First-principles data

With r2SCAN, we obtain for La2NF (space group R-3m) a mean atomic volume of 18 Å³ per atom.

With r2SCAN, we obtain for LiMg2HgF8 (space group Cmmm) a mean atomic volume of 12 Å³ per atom.